Computed values

The (111) surface of cubic CuSn2 (Fm-3m, #225) (slab thickness = 18.5 Å) was studied in HSE06, where its density of states within about 0.2 eV of the Fermi level equals 0.377 states/eV per atom.
Within LDA, the (010) surface of orthorhombic IrCo4Al5 (Cmmm, #65) (slab thickness = 10.1 Å) is found to have a density of states within about 0.2 eV of the Fermi level of 0.622 states/eV per atom.
Within PBEsol, the (100) surface of orthorhombic V5Sn (Cmmm, #65) (slab thickness = 4.3 Å) is found to have a density of states within about 0.2 eV of the Fermi level of 1.185 states/eV per atom.
The (100) surface of Rh4Pt5 (I4/mmm) (8.2 Å film) was studied in PBEsol, where its density of states within about 0.2 eV of the Fermi level equals 1.993 states/eV per atom.
Within r2SCAN, the (001) surface of Mg6Pt5Ag (P2/m) (6.8 Å film) (remark: doubtful) is found to have a density of states within about 0.2 eV of the Fermi level of 0.294 states/eV per atom.
The (10-10) surface of hexagonal Ca2Au3Zn6 (P-62m, #189) (slab thickness = 19.8 Å) was studied in HSE06 (remark: doubtful), where its density of states within about 0.2 eV of the Fermi level equals 0.329 states/eV per atom.
The (11-20) surface of Zr2GaC (R3m) (9.9 Å film) was studied in HISS, where its density of states within about 0.2 eV of the Fermi level equals 0.478 states/eV per atom.
Within HSE06, tetragonal Nb2Ru3In (P4/mmm, #123) is found to have a density of states within about 0.2 eV of the Fermi level of 0.661 states/eV per atom.
The (110) surface of tetragonal WIr2Al (P4/mmm, #123) (slab thickness = 4.0 Å) was studied in r²SCAN+SOC, where its density of states within about 0.2 eV of the Fermi level equals 0.832 states/eV per atom.
Within r2SCAN, the (100) surface of tetragonal Hf2NiZnN (P4/nmm, #129) (slab thickness = 10.2 Å) is found to have a density of states within about 0.2 eV of the Fermi level of 0.487 states/eV per atom.
Within PBEsol, the (11-20) surface of dhcp iron monohydride (P6_3/mmc, #194) (slab thickness = 3.9 Å) is found to have a density of states within about 0.2 eV of the Fermi level of 0.615 states/eV per atom, a spin polarisation near the Fermi level of -53.79 % and a largest spin moment on one atom of 2.409 μB.
The (110) surface of TaCu2Zn3 (P4/mmm) (8.0 Å film) was studied in HSE06, where its density of states within about 0.2 eV of the Fermi level equals 0.358 states/eV per atom.
The (10-11) surface of Ag3Al4 (R-3m) (7.6 Å film) was studied in r2SCAN, where its density of states within about 0.2 eV of the Fermi level equals 0.353 states/eV per atom.
Within optB88-vdW, hexagonal Zr6VGa2 (P-62m, #189) is found to have a density of states within about 0.2 eV of the Fermi level of 1.024 states/eV per atom.
Within r2SCAN, orthorhombic Rh3Ga (Pmmn, #59) is found to have a density of states within about 0.2 eV of the Fermi level of 0.836 states/eV per atom.
Within HSE06+D3(BJ), a sheet of TaMoSe4 (Pm) (3 layers) is found to have a density of states within about 0.2 eV of the Fermi level of 0.352 states/eV per atom.
Within HSE06, monoclinic Ba2CaTaO6 (C2/m, #12) is found to have a density of states within about 0.2 eV of the Fermi level of 0.705 states/eV per atom.
The (100) surface of tetragonal Ru5Pt4 (I4/mmm, #139) (slab thickness = 8.1 Å) was studied in r2SCAN, where its density of states within about 0.2 eV of the Fermi level equals 1.129 states/eV per atom.
The (001) surface of YNi2Zn4 (P42/mnm) (8.0 Å film) was studied in LDA, where its density of states within about 0.2 eV of the Fermi level equals 0.527 states/eV per atom.
Within MVS, the (010) surface of monoclinic Ca3YZr2N6 (C2/m, #12) (slab thickness = 10.0 Å) is found to have a density of states within about 0.2 eV of the Fermi level of 0.632 states/eV per atom.
Within LDA, a slab cut parallel to the (001) plane of Y6Ru5Ag (around 7 Å thick, {110} surface in the parent cubic setting, substitutional Os on the outermost Ru sites) is found to have a density of states within about 0.2 eV of the Fermi level of 1.253 states/eV per atom.
The (100) surface of tetragonal Ta4N5 (I4/m, #87) (slab thickness = 13.6 Å) was studied in HSE06, where its density of states within about 0.2 eV of the Fermi level equals 0.210 states/eV per atom.
A slab cut parallel to the (10-10) plane of La3IrNi2Zn3 (thickness t ≈ 12 Å (ordered-cell indices)) was studied in v2-sregTM, where its density of states within about 0.2 eV of the Fermi level equals 0.733 states/eV per atom.
Within GAM, the (11-20) surface of trigonal MnFe4Co (P3m1, #156) (slab thickness = 7.3 Å) is found to have a density of states within about 0.2 eV of the Fermi level of 1.217 states/eV per atom, a spin polarisation near the Fermi level of -59.72 % and a largest spin moment on one atom of 3.755 μB.
Within optB88-vdW, the (0001) surface of rhombohedral La2Pd6P (R-3m, #166) (slab thickness = 17.0 Å) is found to have a density of states within about 0.2 eV of the Fermi level of 0.499 states/eV per atom.
Within r²SCAN+SOC, tetragonal RhAu4 (I4/m, #87) is found to have a density of states within about 0.2 eV of the Fermi level of 0.589 states/eV per atom.
tetragonal Hf5N4 (I4/m, #87) was studied in HSE06, where its density of states within about 0.2 eV of the Fermi level equals 0.360 states/eV per atom.
Within HSE06, TiNbMo4 (Cmmm) is found to have a density of states within about 0.2 eV of the Fermi level of 0.472 states/eV per atom.
The (100) surface of tetragonal Rh2ZnIn2 (P4/mbm, #127) (slab thickness = 9.8 Å) was studied in HSE06, where its density of states within about 0.2 eV of the Fermi level equals 0.413 states/eV per atom.
Within r2SCAN, the (001) surface of monoclinic TiWSi4 (C2/m, #12) (slab thickness = 14.1 Å) is found to have a density of states within about 0.2 eV of the Fermi level of 0.470 states/eV per atom.
The (10-10) surface of hexagonal TaN (tantalum nitride) (P-62m, #189) (slab thickness = 12.0 Å) was studied in r2SCAN, where its density of states within about 0.2 eV of the Fermi level equals 0.324 states/eV per atom.
A slab cut parallel to the (001) plane of Au3Ga2Al (~10 Å thick ({001} of the parent tetragonal lattice), outermost Au replaced by Cu) was studied in PBEsol, where its density of states within about 0.2 eV of the Fermi level equals 0.235 states/eV per atom.